Calculated properties

r2SCAN+rVV10 gives Lu/F co-substituted rutile TiO2 (1 Ti-site Lu and 1 O-site F per 16 f.u.) (lowest-energy arrangement identified, zero stress, space group Cm (No. 8)) (remark: not checked against measurements; the rutile cell can't hold a distortion that may lower it; 4f levels left out) an O character of the VBM of 0.97, a Ti character of the CBM of 0.95 and an O character of the CBM of 0.05. r2SCAN+rVV10 gives the 8-formula-unit BaTiO3 perovskite supercell with 4 Bi substituted for Ba and 4 Sc for Ti (one quasirandom cell, free-standing (stress-free), SG Cc (No. 9)) (remark: not checked against measurements) an O character of the VBM of 0.80, a Bi character of the VBM of 0.19, a Ti character of the CBM of 0.82, an O character of the CBM of 0.10 and a Sc character of the CBM of 0.07. r2SCAN+rVV10 predicts that anatase-phase TiO2 with 1 Ti replaced by In and 1 O replaced by F in a cell of 16 formula units (lowest-energy configuration found, zero stress, space group Pmm2) (remark: not checked against measurements) has an O character of the VBM of 0.96 and a Ti character of the CBM of 0.98. r2SCAN+rVV10 predicts that Ce-doped rutile TiO2 (1 Ce replacing Ti in 16 formula units) (zero stress, space group Cm) (remark: not checked against measurements; the rutile cell can't hold a distortion that may lower it) has an O character of the VBM of 0.98 and a Ce character of the CBM of 0.96.